First-principles data

| Compound | System | Functional | Change in the cell's outward dipole (at the transition state, from the surface before the step) [e Å] | Hirshfeld charge of the reacting H atom (at the transition state) [e] | Hirshfeld charge of the reacting Cl atom (at the transition state) [e] | Change in the cell's outward dipole (after the step, with any gaseous product gone, from the surface before the step) [e Å] |
|---|---|---|---|---|---|---|
| H-passivated Si(111) | reaction SiHCl3(g) + H* → SiHCl2* + HCl(g) (exchange with a surface group; the two bonds swap partners) at a surface Si atom, simulation box cross-sectional area: 1.15 nm2 | r2SCAN+rVV10 | -0.45 | -0.02 | -0.20 | -0.17 |